DFT results

We ran GGA-PBEsol on Ga substituting for Ge in GeTe2 (I-4) (1 in 10) and found that its substitution energy is -0.61 eV. We ran GGA-PBEsol on trigonal LiRaFeF6 (11-20) (P312) (8.0 Å thick film) and found that its surface energy σ is 0.50 J/m². We ran r²SCAN on orthorhombic NaC (010) (Immm) (16.2 Å thick film) and found that its VBM depth below vacuum is 5.40 eV. When a free-standing 2D crystal of monoclinic Sn2HfF8 (C2/m) (1 ML) is calculated with HISS (remark: doubtful), the hole effective mass (harmonic mean over directions) is 2.004 mₑ. When tetragonal CaIrSn3 (100) (I4mm) (9.5 Å thick film) is calculated with LDA, the work function Φ is 4.04 eV. We ran r²SCAN on a substitutional Zr impurity at the Ca site (ZrCa) in tetragonal CaMnRuGe2 (I-4m2) (1-in-5 replacement) and found that its DOS near E_F (about ±0.4 eV) is 0.442 states/eV per atom, its degree of spin polarisation around E_F is -6.97 %, its net spin magnetisation per cell is 15.07 μB and its maximum atom-resolved spin moment is 3.526 μB. When triclinic Ir4P5N3 (P1) is calculated with AM05 (remark: doubtful: it includes the strain energy of another functional's geometry), the mixing enthalpy with respect to P21/c IrN2 and P21/c IrP2 is 124.9 meV per atom. When a (101)-oriented film of Sr2Sb2Te (approximately 12 Å thick, indexed in the ordered unit cell, with As on the outermost Sb sites) is calculated with vdW-DF3-opt1, the work function Φ is 2.77 eV. When tetragonal Sc2HfP2 (P4/mbm) is calculated with r2SCAN+D3(BJ), the DOS near E_F (about ±0.4 eV) is 0.633 states/eV per atom. We ran rVV10 on rhombohedral VSe2H (R3m) and found that its elastic constant C13 is 16.08 GPa, its elastic constant C33 is 48.64 GPa, its elastic constant C44 is 10.55 GPa and its isotropic Poisson ratio (VRH) is 0.274. We ran r2SCAN+SOC on a neutral Ir vacancy (VIr) in hexagonal Ba2IrO6 (P6_3mc) (vs. pure elements, 54 atoms/cell) (remark: doubtful: it includes the strain energy of another functional's geometry) and found that its defect formation enthalpy ΔH_f is 10.77 eV. When Ba2Au4Sn3Sb (C222) is calculated with GGA-PBEsol, the cell parameter a is 6.792 Å, the lattice parameter b is 6.814 Å and the c-axis lattice parameter is 11.11 Å. When a neutral interstitial H atom (H_i) in monoclinic Ti3VGe4Si4 (C2) (vs. pure elements, 36 atoms/cell) is calculated with LDA (remark: doubtful: it includes the strain energy of another functional's geometry), the defect formation enthalpy ΔH_f is 0.15 eV. We ran PET-OMat-S (machine-learned potential) on Ni substituting for Cu in YbPdCu4 (F-43m) (1 in 16) and found that its substitution energy is -0.18 eV. When rhombohedral RbWBr6 (R-3m) is calculated with r²SCAN, the cell parameter a is 10.15 Å, the c-axis lattice parameter is 9.002 Å, the density is 4.642 g/cc, the mean nearest-neighbour distance is 2.638 Å and the avg. distance from W to its 6 NNs is 2.490 Å. When a substitutional Se impurity at the Li site (SeLi) in ferroelectric LiTaO3 (1-in-8 replacement) is calculated with PBEsol+SOC, the net spin magnetisation per cell is 0.991 μB, the maximum atom-resolved spin moment is 0.404 μB and the highest atom-resolved orbital moment m_L in absolute value is 0.302 μB. When a (001) film of PdIn (about 10 Å thick, with Al for the outermost In) is calculated with HSE12s, the work function Φ is 4.46 eV. We ran GGA-PBEsol on monoclinic SrRh2As2 (001) (P2_1/c) (16.7 Å thick film) and found that its DOS near E_F (about ±0.2 eV) is 0.414 states/eV per atom. We ran GGA-PBEsol on monoclinic Sn2BiSbSe5 (Cm) and found that its formation enthalpy is -0.34 eV/atom. When a neutral interstitial C atom (C_i) in orthorhombic PtAu3 (Pmm2) (periodic cell with 32 atoms) is calculated with HISS, the DOS near E_F (about ±0.4 eV) is 0.269 states/eV per atom. We ran r2SCAN+SOC on hexagonal ScAuIn (10-10) (P-62m) (4.4 Å thick film) and found that its DOS near E_F (about ±0.2 eV) is 0.994 states/eV per atom. We ran HSE on rhombohedral BeZn3Se3S (R3m) and found that its θ_D from elastic constants is 330.4 K. When the (101) surface of ScZr4Co5 (P4/mmm) (9.2 Å film) is calculated with r²SCAN, the magnetization M is 0.46 Bohr magnetons per atom. We ran HISS on orthorhombic CuSbS (Pnma) and found that its calculated smallest valence-to-conduction band gap at the same k-point is 1.045 eV.